DFT (LDA) run on AlGeO₈SiTa (I4̄m2) finished: calculated direct band gap = 4.070 eV
HSE06@PBE run on monoclinic zinc tungsten oxide, under biaxial strain of +1% in the (001) plane, other dimensions fixed finished: calculated direct band gap = 4.688 eV
BLYP run on Mg₂O₃Zn (P3̄m1), under uniaxial strain of -3.6% in the [0001] direction, other dimensions fixed finished: calculated direct band gap = 3.273 eV
HSE06@PBE run on Cd₂SeTe (P4̄m2), under biaxial strain of +2% in the (001) plane finished: calculated direct band gap = 1.182 eV
r2SCAN+D3(BJ) run on S₂Se₂SnZr (P3m1) finished: calculated direct band gap = 1.574 eV
DFT (PBE) run on Mg₃O₅Zn₂ (C2/m) finished: calculated direct band gap = 2.869 eV
DFT (PBE) run on CaMn₂O₄ (C2/c) finished: calculated direct band gap = 1.204 eV
DFT (PBE) run on Na₄O₅Te (P1̄), under biaxial strain of -3.6% in the (100) plane, other dimensions fixed finished: calculated direct band gap = 2.346 eV
hybrid DFT (HSE06) run on BaTiO3 (Amm2), +1.5% uniaxial strain along [001], other dimensions held finished: calculated direct band gap = 4.048 eV [measured: unstrained BaTiO3 (tetragonal, P4mm): smallest direct gap = 3.13 eV (single crystal, 298 K, from k^2 extrapolation, optical absorption edge)]
PBEsol0 run on 10H-carborundum (P3m1), [0001] axis strained uniaxially by -3.6% finished: calculated direct band gap = 4.803 eV [measured: unstrained SiC (3C, F-43m): smallest direct gap = 5.8 eV (X5v-X1c critical point transition, assigned with band calculation, reflectivity)]
hybrid DFT (HSE06) run on Pb2HfTiO6 (R3m) finished: calculated direct band gap = 3.896 eV
DFT (PBE) run on Li₂SnF₆ (lithium hexafluorostannate) (P3̄1m) finished: calculated direct band gap = 5.110 eV
PBE+D3(BJ) run on As₃Ga₄In₄P₅ (Cm), under uniaxial strain of +1.6% in the [010] direction, other dimensions fixed finished: calculated direct band gap = 0.383 eV
r2SCAN+D3(BJ) run on Bi₂O₂Se (bismuth oxyselenide) (I4/mmm), under 1.5 GPa pressure finished: calculated direct band gap = 1.753 eV
PW91 run on Al2NCl, sheet finished: calculated direct band gap = 2.660 eV
hybrid DFT (HSE06) run on SnSi2O6 (C2), on the lattice of TiSi2O6 finished: calculated direct band gap = 5.436 eV
revPBE run on HfC (P63mc), -0.5% biaxial strain in the (0001) plane finished: calculated direct band gap = 0.907 eV
revTPSS run on Si₉Sn (I4̄m2), in the GeSi₉ lattice (remark: doubtful: the gap is so narrow that the bands may be crossed or inverted) finished: calculated direct band gap = 0.090 eV
HSE06@PBE run on Se (elemental selenium) (P3₂21) finished: calculated direct band gap = 1.893 eV [measured: Se (β, P21/c): band gap = 1.74 eV]
DFT (PBEsol) run on Hf₂InKO₆ (P4/mmm) (remark: doubtful: the gap is so narrow that the bands may be crossed or inverted) finished: calculated direct band gap = 0.337 eV
HSE06@PBE run on GaN (gallium mononitride), ultrathin sheet finished: calculated direct band gap = 3.930 eV
DFT (r2SCAN) run on Al₂GaInO₆ (R3), under biaxial strain of +2% in the (0001) plane finished: calculated direct band gap = 3.437 eV
GW (G0W0@PBE) run on CsRbCl2 (P-3m1), +3% biaxial strain in the (0001) plane, other dimensions held finished: calculated direct band gap = 7.527 eV
PBE0 run on GeO₄Ti (P4̄2₁m), under biaxial strain of -1.5% in the (001) plane finished: calculated direct band gap = 3.954 eV